First-principles data

r2SCAN predicts that indium-site titanium (Ti_In) in Li2InAlSe4 (space group I-42m, no. 121) (on 1 of 4 sublattice sites) has an energy of substitution of -0.71 eV.
PET-OMat-S+D3(BJ) (machine-learned potential) predicts that Zn substituting for Al (site 1 of 3) in InGa4Al3Se8 (space group P3m1) (1 in 12) has an energy of substitution of 0.56 eV.
r2SCAN+D3(BJ)-ATM predicts that Ga substituting for Cu in Pt2CuAl (space group P4/mmm) (1 in 8) has an energy of substitution of -0.54 eV.
PET-MAD-S 1.6 (machine-learned potential) predicts that Tl substituting for Sn in La5Sn2O12 (space group C2/m) (1 in 4) has an energy of substitution of 5.48 eV.
PBEsol gives gallium-site silicon (Si_Ga) in AgCd2GaSe4 (space group Pm, no. 6) (on 1 of 4 sublattice sites) an energy of substitution of 1.25 eV.
r2SCAN predicts that boron-site silicon (Si_B) in CuBSSe (space group I212121, no. 24) (on 1 of 10 sublattice sites) has an energy of substitution of 1.63 eV.
PBEsol predicts that copper-site tungsten (W_Cu) (site 2 of 2) in famatinite-type Cu3AsSe4 (on 1 of 12 sublattice sites) has an energy of substitution of 1.19 eV.
HSE06 predicts that sodium-site cadmium (Cd_Na) (6-fold site) in Na2AuSn3 (space group P63/mmc, no. 194) (on 1 of 8 sublattice sites) (remark: doubtful: it includes the strain energy of another functional's geometry) has an energy of substitution of 1.10 eV.
PET-OMAD-S (machine-learned potential) gives scandium-site silver (Ag_Sc) (15-fold site) in Sc5Ge3 (space group P63/mcm, no. 193) (on 1 of 20 sublattice sites) an energy of substitution of 1.61 eV.
HSE06 predicts that phosphorus-site tellurium (Te_P) in BaMg2P2 (space group I4/mmm, no. 139) (on 1 of 18 sublattice sites) (remark: doubtful: it includes the strain energy of another functional's geometry) has an energy of substitution of 0.42 eV.
MS-PBEl predicts that titanium-site lutetium (Lu_Ti) in C11b Ti2Pd (on 1 of 18 sublattice sites) (remark: doubtful: it includes the strain energy of another functional's geometry) has an energy of substitution of 0.68 eV.
PBEsol gives a bismuth substitutional (Bi_Na) in bcc Na (on 1 of 32 sublattice sites) an energy of substitution of -1.08 eV.
OFR2 gives oxygen-site boron (B_O) in Ti6O (space group C2/m, no. 12) (on 1 of 4 sublattice sites) (remark: doubtful: it includes the strain energy of another functional's geometry) an energy of substitution of 5.67 eV.
r2SCAN predicts that bismuth-site chromium (Cr_Bi) (site 1 of 2) in BiTaO4 (space group P-1, no. 2) (on 1 of 4 sublattice sites) has an energy of substitution of -1.34 eV.
LDA gives scandium-site hafnium (Hf_Sc) in Sc2NbSi2 (space group P4/mbm, no. 127) (on 1 of 12 sublattice sites) (remark: doubtful: it includes the strain energy of another functional's geometry) an energy of substitution of -0.34 eV.
HSE06 predicts that germanium-site silver (Ag_Ge) in Zr3GeO8 (space group I-42m, no. 121) (on 1 of 4 sublattice sites) has an energy of substitution of 9.01 eV.